Relaxed structures from a DFT study of interstitial B near the interface of SiO2 on Si3N4

They can include metastable forms and reference structures, such as a clean host or a free molecule. Learned potentials proposed many of the starting structures, and made any amorphous part.

A periodic cell (BH22N162O150Si194, net moment 1 μB), relaxed in HSE06:
529
Lattice="11.3 11.3 0 -11.3 11.3 0 0.0291 0.0511 25.4063" pbc="T T T"
O -5.027 10.132 0.139
O 6.338 10.139 0.147
Si -4.434 8.627 0.24
N 1.78 6.501 0.342
Si 6.881 8.614 0.252
Si -8.082 9.696 0.306
Si 3.243 9.732 0.296
O 10.526 10.582 0.316
O -0.942 10.691 0.344
O -2.357 17.26 0.341
N 1.768 17.688 0.325
O -2.262 5.932 0.356
N -0.574 19.153 0.429
N -0.581 7.932 0.452
Si -1.644 14.302 0.573
Si -1.654 2.265 0.69
O 5.011 5.917 0.784
N -7.117 8.333 0.818
N 4.206 8.365 0.814
N 1.692 9.302 0.848
O 0.962 14.906 0.778
O 5.028 17.209 0.812
N 1.678 20.514 0.865
O -0.207 2.96 0.95
Si 1.399 13.324 1.03
Si 1.16 2.034 1.059
N -7.549 11.116 1.086
N 3.82 11.13 1.09
B -0.244 15.447 1.078
Si -5.18 16.078 1.097
Si 6.18 16.105 1.101
N -2.981 3.103 1.306
Si 3.471 3.852 1.325
Si -5.805 10.913 1.287
Si 5.544 10.905 1.292
Si 3.567 15.068 1.344
Si -1.281 6.663 1.418
N -3.096 14.278 1.376
Si -1.366 17.977 1.395
N 6.298 12.331 1.646
N -5.079 12.353 1.594
O 2.555 2.56 1.677
O 2.844 13.647 1.698
N -6.229 14.821 1.729
N 6.633 7.94 1.83
N -4.669 7.964 1.826
N 9.283 12.171 1.807
N 5.174 14.825 1.77
Si 10.637 11.133 1.875
Si -0.832 11.204 1.914
N -0.16 16.708 1.932
N -0.093 5.54 2.008
Si 1.525 6.165 1.967
Si 1.589 17.391 1.956
N 0.478 12.436 2.139
Si 7.805 12.902 2.087
N 0.691 0.884 2.209
Si -3.525 12.75 2.154
N 2.71 4.985 2.332
N 2.758 16.209 2.34
N -4.142 5.299 2.442
Si -6.264 8.41 2.373
Si 5.042 8.413 2.376
N -2.324 11.709 2.397
N -4.189 16.554 2.442
Si 1.321 9.231 2.546
Si 1.294 20.465 2.554
Si -5.805 13.442 2.711
Si -3.236 3.901 2.818
N -0.24 9.862 2.824
N -6.116 10.045 2.8
N 5.241 10.046 2.805
Si 5.564 13.449 2.761
N -0.318 21.06 2.836
N -2.138 7.138 2.907
Si -7.566 11.002 2.878
Si 3.803 11.025 2.895
Si -3.345 15.12 2.872
N -2.158 18.406 2.9
H -1.048 20.367 2.944
Si -3.886 6.945 2.958
Si -3.924 18.194 2.964
N 1.431 18.786 3.035
N 1.49 7.577 3.071
H -0.975 9.218 3.083
N 7.124 13.84 3.434
Si -0.309 4.64 3.458
H 3.622 6.895 3.465
N -8.938 10.146 3.507
N 2.4 10.231 3.481
N -4.295 13.803 3.471
Si -0.366 15.891 3.538
H 3.683 18.113 3.458
N -7.031 12.553 3.618
N 0.877 3.431 3.733
N -6.9 7.482 3.689
N 4.408 7.484 3.685
N 4.368 12.546 3.682
Si 0.706 1.699 3.822
N -1.789 3.859 3.754
Si 2.38 4.248 3.84
H -1.595 12.519 3.786
Si 0.645 13.047 3.823
N 0.88 14.767 3.761
N -1.855 15.153 3.755
Si 2.397 15.537 3.862
H -1.566 1.901 4.114
N -0.841 1.277 4.432
Si -1.636 6.736 4.535
N -0.859 12.658 4.504
Si -1.667 18.011 4.544
N -0.129 6.015 4.643
N -4.47 7.389 4.583
N 6.82 7.364 4.584
N -0.149 17.303 4.602
N 2.417 5.674 4.725
Si 1.353 6.936 4.713
N 2.426 16.969 4.726
Si 1.348 18.206 4.715
N -9.354 12.43 4.896
N 1.941 12.469 4.859
N 3.419 3.521 4.989
N 3.437 14.824 5.005
N -2.853 5.57 5.114
Si -9.424 10.706 5.088
Si 1.882 10.741 5.072
Si -7.788 13.155 5.093
Si 3.52 13.157 5.105
N -2.861 16.85 5.137
Si -6.051 7.21 5.157
Si 5.234 7.199 5.161
H -3.895 13.734 5.207
H 7.442 13.768 5.202
Si -2.259 4.039 5.466
Si -2.289 15.291 5.473
N 0.335 10.401 5.679
N 0.309 21.706 5.666
Si -1.006 11.617 5.784
Si 10.276 11.612 5.771
N -2.043 19.079 5.845
Si -3.508 6.86 5.923
N -2.03 7.788 5.852
Si -3.524 18.143 5.934
Si 3.301 4.985 5.955
N 4.862 5.66 6.02
N -3.271 14.011 5.981
N 8.075 14.027 5.969
Si 3.315 16.29 5.965
N 4.871 16.967 6.016
N 1.862 7.701 6.207
N -8.242 10.138 6.23
N 3.069 10.154 6.213
N 1.846 18.993 6.197
N -2.37 10.688 6.279
N 8.913 10.684 6.267
H -0.449 5.026 6.383
H -5.76 10.668 6.415
H 5.55 10.676 6.426
H -0.47 16.305 6.388
N -6.242 8.276 6.548
N 5.057 8.276 6.546
N -1.122 4.325 6.667
N -7.137 12.831 6.677
N 4.16 12.835 6.689
N -1.133 15.592 6.657
Si -7.95 8.522 6.786
Si 3.348 8.534 6.786
Si -2.003 9.094 6.896
Si -2.014 20.39 6.889
Si -7.032 11.13 6.962
Si 4.272 11.133 6.965
N -0.574 0.854 7.308
N -0.556 12.149 7.32
N 2.278 5.17 7.368
N -4.299 6.559 7.393
Si 0.364 10.633 7.378
N 2.275 16.468 7.364
Si -5.52 16.568 7.437
Si 5.795 16.574 7.428
N -4.311 17.855 7.403
Si 0.344 21.94 7.372
Si -3.847 13.787 7.564
Si 7.47 13.796 7.551
N 6.061 14.845 7.648
Si 1.833 6.795 7.735
N -3.612 9.166 7.731
N 7.685 9.164 7.728
Si -3.324 10.899 7.74
Si 7.971 10.899 7.74
N -5.251 14.843 7.668
Si 1.824 18.091 7.734
Si -4.976 8.139 7.845
Si 6.316 8.139 7.846
N -4.516 12.166 7.919
N 6.792 12.176 7.911
N -0.551 20.585 7.945
N -0.54 9.286 7.956
N -9.678 11.505 8.134
N 1.639 11.504 8.143
Si -6.635 13.84 8.083
Si 4.674 13.847 8.084
Si -1.049 15.083 8.249
N 0.584 3.158 8.275
Si -1.046 3.802 8.252
N 3.164 7.701 8.318
N 0.588 14.453 8.277
N 3.159 18.989 8.312
Si 0.527 1.494 8.405
Si 0.539 12.788 8.415
N -2.372 2.721 8.509
N -2.377 14.009 8.511
Si 1.955 4.066 8.628
Si 1.957 15.364 8.629
N -7.096 10.838 8.69
N 4.213 10.839 8.693
N 4.89 5.547 8.849
N 4.901 16.846 8.841
N 0.589 6.951 8.938
N -8.041 14.385 8.878
N 3.268 14.395 8.881
N 0.578 18.25 8.93
N -2.43 11.16 9.183
N 8.871 11.165 9.178
Si -5.648 11.663 9.229
Si 5.659 11.67 9.226
Si 0.243 8.604 9.299
Si 0.234 19.904 9.291
Si 4.291 7.024 9.435
Si -8.715 10.968 9.424
Si 2.596 10.966 9.433
Si 4.295 18.319 9.431
N -5.688 8.149 9.455
N 5.613 8.151 9.458
N -1.079 4.866 9.595
Si -1.891 12.751 9.579
Si 9.405 12.759 9.576
N -1.08 16.157 9.586
H -6.044 16.287 9.608
H 5.27 16.288 9.601
N -6.22 13.148 9.703
N 5.09 13.156 9.702
N 1.695 9.547 9.867
N 1.686 20.845 9.856
N -0.217 1.261 9.963
N -0.211 12.558 9.969
H -1.924 16.127 10.136
H -1.917 4.823 10.153
N 1.71 4.834 10.16
Si 0.251 5.745 10.202
N 1.71 16.138 10.157
Si 0.245 17.041 10.196
N -4.84 10.647 10.294
N 6.465 10.651 10.289
Si -7.744 13.594 10.41
Si 3.563 13.597 10.412
Si -3.254 11.179 10.671
Si 8.049 11.181 10.668
N -8.9 12.291 10.66
N 2.409 12.294 10.665
Si -5.432 9.137 10.837
Si 5.869 9.141 10.836
N -0.391 8.68 10.891
N -0.397 19.978 10.883
N 3.862 6.497 11.028
H -2.497 7.038 11.04
N -2.859 12.873 10.975
N 8.438 12.876 10.972
N 3.864 17.794 11.024
H -2.502 18.336 11.034
Si 2.929 5.024 11.345
Si 2.929 16.324 11.343
Si 0.648 0.854 11.362
Si 0.652 12.154 11.369
Si 1.177 9.209 11.463
Si 1.172 20.508 11.454
N -7.634 14.775 11.704
N 3.668 14.777 11.706
N -0.126 6.253 11.84
Si -1.323 7.537 11.768
N -0.131 17.552 11.833
Si -1.327 18.836 11.761
O -4.25 8.74 11.915
O 7.053 8.746 11.911
N -6.826 9.168 11.907
N 4.476 9.171 11.908
N -2.595 10.754 12.224
N 8.709 10.758 12.221
Si -7.534 7.635 12.31
Si 3.767 7.638 12.312
N -10.353 10.672 12.265
N 0.953 10.674 12.272
N 2.042 8.016 12.399
N 2.039 19.314 12.39
Si -2.216 12.465 12.484
Si 9.084 12.47 12.481
N -0.512 1.59 12.586
N -0.512 12.887 12.591
O 2.239 5.419 12.775
O 2.236 16.72 12.771
Si 1.159 6.617 12.932
O -5.7 16.038 12.929
O 5.601 16.038 12.938
Si 1.154 17.917 12.926
Si -3.859 9.933 12.993
Si 7.444 9.938 12.989
N -5.208 11.057 13.025
N 6.094 11.062 13.023
Si -6.774 14.832 13.246
N -1.689 8.164 13.319
Si -6.683 10.237 13.306
Si 4.62 10.24 13.307
Si 4.523 14.834 13.251
N -1.687 19.464 13.312
H -1.122 8.98 13.518
O -8.032 11.116 13.505
O 3.273 11.119 13.511
H -1.121 20.281 13.51
O -5.89 13.539 13.579
O 5.407 13.54 13.586
N -6.642 7.054 13.747
N 4.66 7.054 13.747
O -3.259 12.937 13.661
O 8.042 12.941 13.659
Si -9.592 10.742 13.784
Si 1.713 10.745 13.79
Si -5.29 5.963 13.915
O -3.843 6.751 13.895
Si -4.789 12.443 13.944
Si 6.512 12.446 13.944
Si -5.289 17.263 13.905
O -3.843 18.053 13.88
Si 0.118 1.878 14.126
Si 0.113 13.177 14.131
O 1.18 3.083 14.197
O 1.164 14.392 14.21
O 0.845 6.886 14.511
Si -2.886 7.941 14.52
O 0.841 18.185 14.505
Si -2.886 19.24 14.509
O 3.597 3.726 14.607
N -3.728 9.441 14.643
N 7.577 9.442 14.637
O -10.363 11.868 14.609
O 0.943 11.872 14.614
O 3.588 15.03 14.607
O 1.522 9.43 14.675
O 1.519 20.726 14.669
N -6.447 9.547 14.891
N 4.859 9.546 14.889
O -1.046 2.142 15.192
Si -6.777 7.92 15.237
Si 4.526 7.92 15.236
O -1.06 13.425 15.19
O -5.105 5.165 15.325
O -5.096 16.463 15.312
Si 2.244 3.287 15.416
Si 2.237 14.592 15.421
Si 1.536 19.323 15.449
Si 1.539 8.025 15.453
O -4.904 11.832 15.458
O 6.402 11.832 15.457
Si -5.01 10.195 15.622
Si 6.297 10.194 15.616
O 3.058 7.634 15.825
O 3.054 18.931 15.822
O -2.182 7.765 15.961
O -2.186 19.056 15.951
O -8.879 13.175 16.247
O 2.421 13.179 16.247
O -5.664 7.403 16.325
O 5.64 7.399 16.321
O 1.536 4.368 16.449
O 1.531 15.667 16.463
Si -4.964 5.976 16.712
Si -4.963 17.269 16.702
Si -1.05 1.981 16.791
O -0.793 5.796 16.83
Si -1.063 13.278 16.79
O -0.786 17.107 16.842
O 0.828 8.244 16.877
O 0.829 19.543 16.876
Si -1.994 6.794 17.236
O -5.138 9.973 17.235
O 6.176 9.967 17.228
O -2.545 12.83 17.174
O 8.763 12.843 17.167
Si -2 18.094 17.231
O 0.095 0.958 17.27
O -3.472 6.107 17.33
O 0.091 12.272 17.276
O -3.473 17.398 17.327
Si 0.217 4.665 17.39
Si -9.6 12.193 17.375
Si 1.696 12.2 17.373
Si 0.207 15.961 17.398
O -0.71 3.363 17.512
O -9.324 10.571 17.494
O 1.966 10.579 17.483
O -0.739 14.671 17.496
O -5.821 16.422 17.734
O 5.484 16.437 17.755
Si 1.22 9.255 18.096
Si 1.228 20.544 18.1
O -6.605 14.096 18.389
O 4.696 14.096 18.37
Si 7.987 13.091 18.549
Si -5.456 10.77 18.616
Si 5.849 10.775 18.6
Si -3.32 13.085 18.556
O -4.013 14.549 18.59
O 7.289 14.551 18.587
O -1.629 7.507 18.659
O -0.202 9.692 18.74
O 4.395 11.465 18.729
O -4.455 11.999 18.722
O 6.852 12.002 18.708
O -9.024 12.87 18.732
O 2.278 12.871 18.73
Si -5.485 15.213 18.733
Si 5.814 15.211 18.736
O -1.651 18.82 18.651
O -0.195 20.989 18.739
O -6.909 11.464 18.761
O 0.599 5.083 18.888
O 0.576 16.351 18.907
Si -7.462 12.942 19.137
Si 3.844 12.941 19.119
O 2.102 8.407 19.186
O 2.101 19.677 19.188
Si -1.323 20.147 19.541
Si -1.314 8.838 19.554
O -2.248 12.806 19.723
O 9.061 12.804 19.713
O -2.735 9.562 19.778
O 8.566 9.589 19.774
O -5.258 9.832 19.927
O 6.04 9.846 19.92
O 3.836 6.563 20.185
O -5.54 15.942 20.168
O 5.747 15.908 20.183
O 3.832 17.829 20.227
Si 0.745 4.969 20.488
Si 2.509 7.472 20.465
Si 0.749 16.238 20.504
Si 2.504 18.744 20.474
O 1.848 3.811 20.722
O -7.374 13.406 20.679
O 3.944 13.391 20.664
O 1.854 15.083 20.724
Si 7.37 9.861 20.847
O 1.318 6.441 20.906
Si -3.927 9.827 20.857
O 1.309 17.716 20.914
Si 4.839 5.622 21.062
O -0.693 8.746 21.064
Si 4.84 16.882 21.097
O -0.705 20.038 21.051
Si -2.321 12.271 21.247
Si 8.977 12.296 21.246
O -0.64 4.547 21.276
O -0.627 15.808 21.312
Si 3.141 3.247 21.508
O -3.62 11.305 21.5
O 7.667 11.339 21.491
Si 3.139 14.502 21.514
O -1.041 11.359 21.598
O 10.237 11.355 21.618
O 2.89 8.445 21.713
O 2.867 19.731 21.716
O 4.004 4.548 21.945
O -2.325 2.411 22.037
O -5.512 6.509 21.992
O 5.772 6.562 21.963
O -4.045 8.693 22.005
O 7.256 8.735 22.007
O 4.005 15.795 21.974
Si -0.441 9.96 22.144
O -2.323 13.678 22.058
Si -0.469 21.246 22.136
O 1.141 10.262 22.348
O 1.109 21.535 22.377
Si -1.246 3.56 22.454
Si -1.255 14.828 22.474
O 2.646 13.671 22.786
O -8.626 13.78 22.823
Si -4.493 7.389 22.879
Si 6.787 7.428 22.857
O -0.001 2.691 22.984
Si 2.204 9.205 22.955
Si 2.179 20.474 22.963
O -0.039 13.986 23.101
O -3.233 17.794 23.237
O -3.205 6.482 23.269
O -1.13 9.502 23.523
O -1.18 20.743 23.496
Si 1.413 2.957 23.68
O -1.949 4.341 23.689
O 1.446 4.637 23.743
Si 1.434 14.156 23.709
O -2.032 15.625 23.676
O 1.56 15.843 23.692
O 1.281 8.154 23.782
O 1.27 19.405 23.786
O 3.676 6.554 24.014
O 3.248 9.817 24.049
O 3.691 17.804 24.035
O -8.089 9.789 24.061
Si -2.941 5.379 24.438
N -5.19 7.773 24.395
N 6.123 7.782 24.395
Si -3.02 16.694 24.404
Si 2.524 5.527 24.584
Si 2.594 16.716 24.586
H -1.748 1.845 24.72
O 1.499 1.9 24.905
O 1.515 13.001 24.877
O -4.341 4.773 25.033
O -4.373 16.037 25.031
Si -6.577 7.139 25.148
Si 4.71 7.163 25.138
Si -1.365 9.331 25.113
Si -1.329 20.57 25.086
O 3.334 4.257 25.186
H -1.326 13.174 25.156
O 3.45 15.481 25.199
O -2.874 8.87 25.297
Si 1.066 8.026 25.374
O 8.463 8.868 25.391
Si 1.085 19.237 25.373
